Computed values

amorphous Si3N4 with 4.3 NH2 and 4.3 NH per nm², reaction Mo(CO)6 → MoC6O6(NH2)* (in which the surface's Si-N bond parts, with what it took from the surface in brackets) at a full inhibitor layer of butylamine (bound by BuNH2 → C4H11N*; 1.7 per nm²), less one molecule per cell,, 1.16 nm² cell, gas at 10 Pa | transition-state theory on r2SCAN+rVV10 (remark: not checked against measurements; its edge-sharing tetrahedra may be unusually reactive; one patch of a glass that a learned potential made; the slab has a lower form; with estimated vibrations) | log10 of the net rate per site in s⁻¹, ignoring competing reactions (150 °C): -10.7 | log10 of the net rate per site in s⁻¹, ignoring competing reactions (250 °C): -9.0 | log10 of the net rate per site in s⁻¹, ignoring competing reactions (350 °C): -7.9
(110)-oriented silicon in which every top surface atom carries one H atom, etch step Cl2(g) → Cl (on a further Si) + Cl (on the site's own Si and its neighbour H), with the surface's Si-H (the named bond) parted (the first reaction of Cl2 near the Si-H end group's bond of (*Si)(*SiH)2SiH), computational cell spanning 1.25 nm² in the surface plane | HSE06-D3(BJ)//r2SCAN+rVV10 (remark: its k-points omit Γ, so the gap may be too wide) | calculated gap of the thin slab with its surface states (before the step): 2.51 eV | highest occupied level of the slab (before the step, relative to vacuum): -5.54 eV | lowest unoccupied level of the slab (before the step, relative to vacuum): -3.03 eV | calculated gap of the thin slab with its surface states (at the transition state): 1.98 eV | calculated gap of the thin slab with its surface states (with the products adsorbed): 1.69 eV